Simulation summary

SiGe3 (P-4m2) was studied in WC (remark: doubtful: it includes the strain energy of another functional's geometry), where its enthalpy of mixing ΔH_mix with respect to pure Fd-3m silicon and Fd-3m germanium equals 10.86 meV per atom.
Within WC, ordered Si0.375Ge0.625 (P-43m) (remark: doubtful: it includes the strain energy of another functional's geometry) is found to have an enthalpy of mixing ΔH_mix with respect to pure Fd-3m silicon and Fd-3m germanium of 14.18 meV per atom.